Computed values

strontium-doped ZrO2 in the polar Pca2_1 phase, Sr on 6.25% of cation sites with compensating V_O on 3.12% of O sites, at zero stress, single quasirandom Zr30Sr2O62 supercell without domain walls, tensor axes: 1 long axis, 3 along P (P = 0 in fluorite) | r2SCAN+rVV10 (remark: not checked against measurements) | piezoelectric constant e33 -1.59 C/m² | piezoelectric constant e31 -1.23 C/m² | piezoelectric constant e32 -2.11 C/m² | piezoelectric constant e15 -0.29 C/m² | piezoelectric constant e24 0.57 C/m²
bare (0001)-oriented Ru, gain peak (mostly the symmetric N-H stretch of NH2 bonded to two Ru) in the infrared difference spectrum (after less before, reacting groups only, field normal to the surface, 20 cm-1 line width) of the step NH3 → NH2* + H* (NH3 dissociates at a bond to H), in-plane cell area of 1.0 nm² | r2SCAN+rVV10 (remark: such values missed their lab check in r2SCAN+rVV10; the product may have lower forms) | harm. freq. 3406 cm⁻¹